Calculated properties

Ti4AgAl5 (space group P4/mmm) was studied in r2SCAN, where its ρph(300 K) in the ab plane equals 18.36 uOhm cm, its phonon resistivity ρph parallel to c at room temperature equals 46.38 uOhm cm, its electron-phonon coupling strength λ equals 0.369 and its electron mean free path at room temperature equals 5.610 nm. TaPd (space group P4/nmm) was studied in PBEsol, where its ρph(300 K) in the ab plane equals 13.26 uOhm cm, its phonon resistivity ρph parallel to c at room temperature equals 24.92 uOhm cm, its electron-phonon coupling strength λ equals 0.391 and its electron mean free path at room temperature equals 8.477 nm. Ca2Cu3Si (space group R-3m) (at the lattice parameters of Ca2Ir3Si) was studied in PBEsol, where its ρph(300 K) in the ab plane equals 20.77 uOhm cm, its phonon resistivity ρph parallel to c at room temperature equals 13.47 uOhm cm, its electron-phonon coupling strength λ equals 0.346 and its electron mean free path at room temperature equals 8.601 nm. Within r2SCAN, TaW5 (space group P-3m1) is found to have a ρph(300 K) in the ab plane of 4.243 uOhm cm, a phonon resistivity ρph parallel to c at room temperature of 4.611 uOhm cm, an electron-phonon coupling strength λ of 0.184 and an electron mean free path at room temperature of 25.48 nm. Zr3ON (space group R-3) was studied in r2SCAN, where its ρph(300 K) in the ab plane equals 106.5 uOhm cm, its phonon resistivity ρph parallel to c at room temperature equals 56.40 uOhm cm, its electron-phonon coupling strength λ equals 0.673 and its electron mean free path at room temperature equals 2.437 nm. Pt3Cd (space group P4/mmm) was studied in r2SCAN, where its ρph(300 K) in the ab plane equals 11.65 uOhm cm, its phonon resistivity ρph parallel to c at room temperature equals 32.38 uOhm cm, its electron-phonon coupling strength λ equals 0.534 and its electron mean free path at room temperature equals 7.375 nm. SrCoAl6 (space group P4/mmm) was studied in r2SCAN, where its ρph(300 K) in the ab plane equals 12.86 uOhm cm, its phonon resistivity ρph parallel to c at room temperature equals 25.83 uOhm cm, its electron-phonon coupling strength λ equals 0.318 and its electron mean free path at room temperature equals 9.722 nm. Nb3Mo3CuAl (space group R3) was studied in r2SCAN (remark: doubtful), where its ρph(300 K) in the ab plane equals 193.8 uOhm cm, its phonon resistivity ρph parallel to c at room temperature equals 152.2 uOhm cm, its electron-phonon coupling strength λ equals 1.412 and its electron mean free path at room temperature equals 0.929 nm. Within PBEsol, CoAuIn3 (space group P3m1) (under an applied pressure of 6 GPa) is found to have a ρph(300 K) in the ab plane of 7.719 uOhm cm, a phonon resistivity ρph parallel to c at room temperature of 15.66 uOhm cm, an electron-phonon coupling strength λ of 0.135 and an electron mean free path at room temperature of 20.76 nm. Ta3Pd2 (space group I4/mmm) was studied in r2SCAN, where its ρph(300 K) in the ab plane equals 15.72 uOhm cm, its phonon resistivity ρph parallel to c at room temperature equals 42.10 uOhm cm, its electron-phonon coupling strength λ equals 0.497 and its electron mean free path at room temperature equals 5.832 nm. ZrZnAl2 (space group P4/mmm) was studied in r2SCAN, where its ρph(300 K) in the ab plane equals 6.876 uOhm cm, its phonon resistivity ρph parallel to c at room temperature equals 5.870 uOhm cm, its electron-phonon coupling strength λ equals 0.178 and its electron mean free path at room temperature equals 23.89 nm. Zr3NbGa2C2 (space group P3m1) (at the lattice parameters of Zr3NbAl2C2) was studied in r2SCAN, where its ρph(300 K) in the ab plane equals 43.63 uOhm cm, its phonon resistivity ρph parallel to c at room temperature equals 75.59 uOhm cm, its electron-phonon coupling strength λ equals 0.409 and its electron mean free path at room temperature equals 5.527 nm. Mg3NbIr4 (space group P4/mmm) was studied in r2SCAN, where its ρph(300 K) in the ab plane equals 6.121 uOhm cm, its phonon resistivity ρph parallel to c at room temperature equals 3.647 uOhm cm, its electron-phonon coupling strength λ equals 0.132 and its electron mean free path at room temperature equals 33.33 nm. SrAgGaN (space group P4/nmm) (on the lattice of SrCuGaN) was studied in PBEsol, where its ρph(300 K) in the ab plane equals 15.45 uOhm cm, its phonon resistivity ρph parallel to c at room temperature equals 81.88 uOhm cm, its electron-phonon coupling strength λ equals 0.348 and its electron mean free path at room temperature equals 12.76 nm. Hf2Al (space group P6_3/mmc) (at the lattice parameters of Nb2Al) was studied in r2SCAN, where its ρph(300 K) in the ab plane equals 48.80 uOhm cm, its phonon resistivity ρph parallel to c at room temperature equals 26.61 uOhm cm, its electron-phonon coupling strength λ equals 0.683 and its electron mean free path at room temperature equals 3.154 nm. BaCd2AgGe (space group I4mm) was studied in r2SCAN, where its ρph(300 K) in the ab plane equals 24.33 uOhm cm, its phonon resistivity ρph parallel to c at room temperature equals 16.04 uOhm cm, its electron-phonon coupling strength λ equals 0.363 and its electron mean free path at room temperature equals 9.477 nm. Within r2SCAN, YHfAl (space group P4/nmm) is found to have a ρph(300 K) in the ab plane of 70.34 uOhm cm, a phonon resistivity ρph parallel to c at room temperature of 95.09 uOhm cm, an electron-phonon coupling strength λ of 0.540 and an electron mean free path at room temperature of 2.984 nm. NiAs-type SnCu (space group P6_3/mmc) was studied in PBEsol, where its ρph(300 K) in the ab plane equals 4.979 uOhm cm, its phonon resistivity ρph parallel to c at room temperature equals 6.673 uOhm cm, its electron-phonon coupling strength λ equals 0.320 and its electron mean free path at room temperature equals 17.16 nm. Nb2W (space group I4/mmm) was studied in r2SCAN, where its ρph(300 K) in the ab plane equals 10.84 uOhm cm, its phonon resistivity ρph parallel to c at room temperature equals 15.40 uOhm cm, its electron-phonon coupling strength λ equals 0.860 and its electron mean free path at room temperature equals 5.952 nm. Within r2SCAN, InGaTe2 (space group P4/mmm) (at 1.5 GPa) is found to have a ρph(300 K) in the ab plane of 26.56 uOhm cm, a phonon resistivity ρph parallel to c at room temperature of 26.97 uOhm cm, an electron-phonon coupling strength λ of 0.925 and an electron mean free path at room temperature of 6.370 nm. Au2AgGa (space group P4/mmm) (at the lattice parameters of Pd2AgGa) was studied in r2SCAN, where its ρph(300 K) in the ab plane equals 5.235 uOhm cm, its phonon resistivity ρph parallel to c at room temperature equals 6.410 uOhm cm, its electron-phonon coupling strength λ equals 0.360 and its electron mean free path at room temperature equals 16.50 nm. Within PBEsol, ZrMoSi (space group P-62m) (remark: doubtful) is found to have a ρph(300 K) in the ab plane of 179.6 uOhm cm, a phonon resistivity ρph parallel to c at room temperature of 74.03 uOhm cm, an electron-phonon coupling strength λ of 0.856 and an electron mean free path at room temperature of 1.409 nm. Mg2Y3Sn (space group P-3m1) was studied in r2SCAN, where its ρph(300 K) in the ab plane equals 58.28 uOhm cm, its phonon resistivity ρph parallel to c at room temperature equals 31.33 uOhm cm, its electron-phonon coupling strength λ equals 0.231 and its electron mean free path at room temperature equals 6.858 nm. When V3B2 (P4/mbm) is measured, the resistivity is 19 μΩ cm. V3B2 (space group P4/mbm) was studied in PBEsol, where its ρph(300 K) in the ab plane equals 11.30 uOhm cm, its phonon resistivity ρph parallel to c at room temperature equals 6.587 uOhm cm, its electron-phonon coupling strength λ equals 0.169 and its electron mean free path at room temperature equals 15.75 nm.